Simulation summary

* Au₃SbS₃ (R3c), As-for-S substitution (As_S): r2SCAN with HSE06 band edges unpaired electrons (charge +1) 0.00, unpaired electrons (charge 0) 1, unpaired electrons (charge -1) 0.00
* NiSb2O4 (P42/mbc), (110) surface, ending in O over Sb and O: r2SCAN+U filled surface states above valence top 0.43 eV, tensile surface stress averaged over directions 0.7 N/m
* α-GeTe (R3m), Hf on Ge's site: r2SCAN+rVV10 with HSE06 band edges (remark: further charges may be stable) transition level above valence band (+2/+1) 0.72 eV, transition level below conduction band (+2/+1) 0.00 eV
* magnesium germanium diarsenide (I4̄2d), antisite Mg on the Ge sublattice (Mg_Ge): HSE (remark: further charges may be stable) zero phonon line (electron capture at charge -1) 1.08 eV, relaxation energy (electron capture at charge -1) 0.15 eV, mean phonon energy (electron capture at charge -1) 29 meV, lower bound on the Huang Rhys factor (electron capture at charge -1) 5.3, classical barrier to nonradiative capture (electron capture at charge -1) 1.40 eV, emission peak if radiative (electron capture at charge -1) 0.93 eV
* CsSi(P₂O₇)F (P2₁), S-for-F substitution (S_F): r2SCAN with HSE06 band edges (remark: further charges may be stable) emission width at 300 K (hole capture at charge -1) 0.68 eV
* NbV2S (Cmcm), (100) surface, ending in NbV2S over NbV2S: r²SCAN work function 3.59 eV
* platinous sulfide(101) surface (P4₂/m), Pt-terminated, with 2 S beneath: r²SCAN surface energy 1.14 J/m2
* boron subphosphide (R3̄m), neutral B vacancy defect (Vac_B), Wyckoff site 18h, x = 0.1, y = 0.9, z = 0.38, boron-rich growth: r²SCAN unrelaxed formation energy 5.82 eV, change of net moment 1 μB